DFT results

θ-Ni2Si in P63/mmc; GGA-PBEsol; net spin moment: 0.00 μB per atom